First-principles data

Formula, Symmetry, Case, experiment, Method, Remark, Result
tetragonal AgGaSn, "I4mm, no. 107", -, -, PBE+D3(BJ), doubtful, Fermi-surface average of v_F 10.79 10⁵ m/s
Ge2Si, I4/mmm, -, -, optB88-vdW, -, Fermi-surface average of v_F 10.07 10⁵ m/s
tetragonal ZnSiBi2, "P4/mmm, no. 123", -, -, DFT (LDA), doubtful, Fermi-surface average of v_F 9.434 10⁵ m/s
ZrN, P63/mmc, -, -, DFT-PBEsol, doubtful, Fermi-surface average of v_F 4.774 10⁵ m/s
tetragonal SnCdSe2, "P4/mmm, no. 123", "uniaxial ε_[001] = +2.4%, ε_⊥ = 0", -, DFT-PBE, doubtful, Fermi-surface average of v_F 6.534 10⁵ m/s
B2 PdCu, "Pm-3m, no. 221", P = 3 GPa, -, DFT-r2SCAN, -, Fermi-surface average of v_F 4.362 10⁵ m/s
tetragonal ZnSnS2, "P4mm, no. 99", -, -, DFT (LDA), -, Fermi-surface average of v_F 4.638 10⁵ m/s
cubic BiSi3, "Im-3m, no. 229", (001)-plane biaxial strain: +1%, -, DFT-PBEsol, doubtful, Fermi-surface average of v_F 8.891 10⁵ m/s
tetragonal Ag2Cd, "I4/mmm, no. 139", -, -, SCAN, doubtful, Fermi-surface average of v_F 14.60 10⁵ m/s
tetragonal Mg2PdZn, "P4/mmm, no. 123", -, -, DFT-PBE, doubtful, Fermi-surface average of v_F 10.13 10⁵ m/s
delafossite PtCoO2, -, uniaxial strain ∥ [11-20]: -1.5%, -, DFT-PBEsol, doubtful: two programs disagree under PBEsol, Fermi-surface average of v_F 5.523 10⁵ m/s
trigonal PdCu2, "P-3m1, no. 164", -, -, DFT-PBEsol, -, "Fermi-surface average of v_F 7.224 10⁵ m/s; orientationally averaged unscreened plasma frequency 6.996 eV; ħω_p,ab 7.259 eV; bare c-axis plasma frequency ω_p,c 6.437 eV; direction-averaged ρλ 7.901 10⁻¹⁶ Ω m²; resistivity–mean free path product in the basal plane 7.018 10⁻¹⁶ Ω m²"
trigonal TiMoN2, "P-3m1, no. 164", (0001)-plane biaxial strain: +0.5%, -, AM05, -, Fermi-surface average of v_F 3.331 10⁵ m/s
hexagonal TaVC2, "P-6m2, no. 187", uniaxial strain ∥ [0001]: +2%, -, optB88-vdW, doubtful, Fermi-surface average of v_F 3.218 10⁵ m/s
hcp cobalt, "P63/mmc, no. 194", -, -, DFT-PBEsol, doubtful, Fermi-surface average of v_F 3.524 10⁵ m/s
moncheite (platinum ditelluride), -, -, -, DFT-PBE, doubtful, Fermi-surface average of v_F 5.385 10⁵ m/s
ZrMoN2, P-6m2, +1% biaxial strain in the (10-10) plane, -, DFT-PBE, doubtful, Fermi-surface average of v_F 2.414 10⁵ m/s
orthorhombic PbSiCSn, "Pmm2, no. 25", -, -, rev-vdW-DF2, doubtful, Fermi-surface average of v_F 7.413 10⁵ m/s
cubic Ni3Fe, "Fm-3m, no. 225", -, "Ni3Fe (Cu3Au type, Pm-3m): ordered moment 2.99 μB (for Fe, ordered state)", DFT-PBEsol, -, Fermi-surface average of v_F 2.549 10⁵ m/s; maximum local spin moment 2.774 μ_B; relative energy E_rel (reference: R-3m structure) 41.09 meV/atom
cubic titanium trialuminide, "Pm-3m, no. 221", constrained to the HfAl3 lattice, -, DFT (LDA), doubtful, Fermi-surface average of v_F 4.884 10⁵ m/s
BaPtSn, P-6m2, -, -, DFT-PBE, doubtful, Fermi-surface average of v_F 4.029 10⁵ m/s
rhombohedral thallium gallium telluride, "R-3m, no. 166", -, -, revPBE+D3, doubtful, Fermi-surface average of v_F 6.786 10⁵ m/s
AgSbSe2, P4/mmm, -, -, DFT (LDA), doubtful, Fermi-surface average of v_F 4.421 10⁵ m/s
4H-silver, -, P63/mmc before relaxation, -, DFT (LDA), doubtful, Fermi-surface average of v_F 13.64 10⁵ m/s